We ran r2SCAN+D3(BJ) on the (101) surface of PbYb (No. 123) (13.8 Å thick layer) (remark: doubtful: it includes the strain energy of another functional's geometry) and found that its surface formation energy is 0.8 J/m^2.